DFT results

BaLa2ZnS5 (space group I4/mcm), Ce atom occupying a La lattice site, 1 out of 8 | HSE06 hybrid DFT (remark: doubtful: it includes the strain energy of another functional's geometry) | substitution energy E_sub -0.46 eV
CaPb(110) surface (space group P4/mmm), t_film = 10.1 Å | HSE06 hybrid DFT | calculated band-gap energy 0.00 eV
KNa2PO3S (space group Cm), Cl atom occupying a S lattice site, 1 out of 4 | WC (remark: doubtful: it includes the strain energy of another functional's geometry) | substitution energy E_sub 0.72 eV
Mg3Au2Zn (space group P4/mmm), (101) surface, 9.4 Å film | r2SCAN meta-GGA | density of states N(E) averaged over approximately EF ± 0.2 eV 0.372 states/eV per atom